compound & symmetry & system & method & remark & substitution energy E$_{sub}$ [eV] \\
\hline
Mg$_{9}$Si$_{5}$ & No. 176 & Mg-site In (4-fold site), 1/18 substitution & PBEsol & - & 0.70 \\
cubic CaSiO3 perovskite & Pm-3m & Lu substituting for Ca, 1 in 8 & HSE06 & doubtful: it includes the strain energy of another functional's geometry & 2.94 \\
Hf$_{3}$AlN$_{2}$ & No. 194 & Al-site Ge, 1/8 substitution & rMS-RPBEl & doubtful: it includes the strain energy of another functional's geometry & -0.37 \\
thortveitite-type Lu$_{2}$Si$_{2}$O$_{7}$ & - & O-site Se (site 3 of 3), 1/28 substitution & PBEsol & doubtful: the cell isn't fully relaxed & 5.06 \\
ordered Mg$_{0.5}$Zn$_{0.5}$SiP$_{2}$ & No. 82 & P-site Sn, 1/16 substitution & MACE-MPA-0 (machine-learned potential) & - & 1.71 \\
BaGa$_{4}$O$_{7}$ & No. 31 & Ga-site Ge (site 2 of 2), 1/16 substitution & r²SCAN & - & 2.46 \\
GaAl3PAs3 & Pmm2 & In substituting for Ga, 1 in 4 & SCAN+rVV10 & doubtful: it includes the strain energy of another functional's geometry & 0.19 \\
PdAu$_{2}$Zn$_{5}$ & No. 12 & Pd-site Pt, 1/4 substitution & PBEsol & - & -0.06 \\
calcite-type TiBO$_{3}$ & - & Ti-site Zr, 1/8 substitution & PBEsol & - & -0.27 \\
Mg$_{2}$Cd$_{4}$Se$_{3}$Te$_{3}$ & No. 8 & Mg-site Sb (next to 3 Se and 1 Te), 1/6 substitution & HSE06 & - & 3.69 \\
MgZr$_{2}$ & No. 12 & Zr-site Sc, 1/24 substitution & HSE06 & - & -0.26 \\
Hf$_{3}$Ti$_{3}$GeSi$_{2}$ & No. 157 & Hf-site Ta, 1/9 substitution & r²SCAN+SOC & doubtful: it includes the strain energy of another functional's geometry & 0.37 \\
hexagonal NbB$_{2}$ & - & Nb-site Ba, 1/8 substitution & mBEEF & doubtful: it includes the strain energy of another functional's geometry & 7.44 \\
Mn5Si3-type Y$_{5}$Si$_{3}$ & - & Y-site Lu (15-fold site), 1/20 substitution & PET-MAD-S 1.6 (machine-learned potential) & - & 0.16 \\
Ca2Pd2Si & Fdd2 & Hf substituting for Ca, 1 in 12 & r²SCAN & - & 1.55 \\
NbO-type MoN & - & N-site F, 1/12 substitution & PBEsol & - & -2.02 \\